Calculated properties

orthorhombic MgPtPd4 (No. 65), neutral B interstitial defect, 36-atom host supercell | r2SCAN meta-GGA | largest host-atom relaxation distance 0.098 Å
SnGe3Si6 (Imm2), neutral Ge vacancy (site 3 of 3), 30-atom cell | r2SCAN meta-GGA | largest host-atom relaxation distance 1.963 Å
NaAuSe2 (P21/c), neutral O interstitial, 32-atom cell | r2SCAN meta-GGA | largest host-atom relaxation distance 0.396 Å
orthorhombic Ag14GaGe (No. 38), neutral N interstitial defect, 32-atom host supercell | r2SCAN meta-GGA | largest host-atom relaxation distance 0.256 Å
La2PtGa (P21/m), neutral N interstitial, 32-atom cell | r2SCAN meta-GGA | largest host-atom relaxation distance 0.194 Å
monoclinic ZrTi3V2Si6 (No. 6), neutral N interstitial defect, 24-atom host supercell | r2SCAN meta-GGA | largest host-atom relaxation distance 0.399 Å
tetragonal Be2Zn3SSe4 (No. 119), neutral Se self-interstitial, 50-atom host supercell | HSE06 hybrid DFT | largest host-atom relaxation distance 1.108 Å
tetragonal Pb5Se4Te (No. 139), neutral He interstitial defect, 30-atom host supercell | r2SCAN meta-GGA | largest host-atom relaxation distance 0.192 Å
rhombohedral Cd2Zn5S5Se2 (No. 160), neutral O interstitial defect, 42-atom host supercell | r2SCAN meta-GGA | largest host-atom relaxation distance 0.541 Å
trigonal Ta2NbWC2 (No. 156), neutral W self-interstitial, 24-atom host supercell | r2SCAN meta-GGA | largest host-atom relaxation distance 2.019 Å
hexagonal Sc5Sn3 (No. 193), neutral H interstitial defect, 32-atom host supercell | r2SCAN meta-GGA | largest host-atom relaxation distance 0.021 Å
orthorhombic Mo4C3Si (No. 25), neutral N interstitial defect, 32-atom host supercell | r2SCAN meta-GGA | largest host-atom relaxation distance 0.676 Å
trigonal Eu2O2S (No. 164), neutral Cu interstitial defect, 30-atom host supercell | DFT (PBEsol) | largest host-atom relaxation distance 0.287 Å
orthorhombic ScNiAlO4 (No. 74), neutral O vacancy (2-fold site), 28-atom host supercell | r2SCAN meta-GGA (remark: not the ground state) | largest host-atom relaxation distance 0.083 Å
PdAu2Zn2 (R-3m), neutral Pd vacancy, 35-atom cell | r2SCAN meta-GGA | largest host-atom relaxation distance 0.090 Å
tetragonal Ba2Ca2PBiO (No. 107), neutral Ca self-interstitial, 35-atom host supercell | r2SCAN meta-GGA | largest host-atom relaxation distance 0.554 Å
Zn4Se3Te (I-42m), neutral Te interstitial, 32-atom cell | r2SCAN meta-GGA | largest host-atom relaxation distance 1.365 Å
Cs5HF4 (I4/m), neutral H interstitial, 30-atom cell | DFT (PBEsol) | largest host-atom relaxation distance 0.441 Å
VZn2Ga (P4/mmm), neutral O interstitial, 32-atom cell | r2SCAN meta-GGA | largest host-atom relaxation distance 0.195 Å
USb2 (P4/nmm), neutral U interstitial, 24-atom cell | DFT (PBEsol) | largest host-atom relaxation distance 0.421 Å
triclinic Zn8SSe7 (No. 1), neutral Se self-interstitial, 32-atom host supercell | r2SCAN meta-GGA | largest host-atom relaxation distance 1.225 Å
hexagonal Hf3Rh2Al3 (No. 189), neutral H interstitial defect, 24-atom host supercell | r2SCAN meta-GGA | largest host-atom relaxation distance 0.259 Å
rhombohedral PdPbF6 (No. 166), neutral H interstitial defect, 32-atom host supercell | r2SCAN meta-GGA | largest host-atom relaxation distance 0.473 Å
tetragonal MgCrPd6 (No. 123), neutral H interstitial defect, 32-atom host supercell | r2SCAN meta-GGA | largest host-atom relaxation distance 0.038 Å